RPBE predicts that the (111) surface of Mg4Rh7As6 [Im-3m] (remark: on the Rh side of (111), next to Rh) has a RPBE energy barrier for dissociative chemisorption of H2(g) of 0.10 eV, an activation barrier E_a for H2(ads) dissociation calculated with the RPBE functional of 0.19 eV, a RPBE energy of the H2 dissociation transition state relative to the gas-phase molecule and clean surface of 0.10 eV and a dissociative chemisorption energy of H2 with fragments on neighbouring sites at the RPBE level of -0.11 eV.

RPBE gives the (001) surface of Sc4LiO5 [I4/m] (remark: on (001), next to Sc) a RPBE energy barrier for dissociative chemisorption of H2(g) of 0.12 eV, a RPBE energy of the H2 dissociation transition state relative to the gas-phase molecule and clean surface of 0.12 eV and a dissociative chemisorption energy of H2 with fragments on neighbouring sites at the RPBE level of -1.02 eV.

RPBE gives the (0001) surface of SnSc4N3 [P6_3/mmc] (remark: on the Sc side of (0001), nearest to Sc) a RPBE energy barrier for dissociative chemisorption of H2(g) of 0.18 eV and a RPBE energy of the H2 dissociation transition state relative to the gas-phase molecule and clean surface of 0.18 eV.

RPBE gives the (011) surface of orthorhombic NiGe [Pnma] (remark: on (011), next to Ni) a RPBE energy barrier for dissociative chemisorption of H2(g) of 0.57 eV, a RPBE energy of the H2 dissociation transition state relative to the gas-phase molecule and clean surface of 0.57 eV and a dissociative chemisorption energy of H2 with fragments on neighbouring sites at the RPBE level of 0.16 eV.